Calculated properties

Compound	Space group	Case	Theory	Remark	Result
Mg2YAu	Cmcm	(001) surface, 12.0 Å film	DFT (LDA)	-	density of states within about 0.2 eV of the Fermi level 0.708 states/eV per atom
tetragonal Pd2Mg4Ca	P42/mnm	(001)-oriented surface, 11.0 Å film	hybrid DFT (HSE06)	doubtful: it includes the strain energy of another functional's geometry	surface energy 0.91 J/m²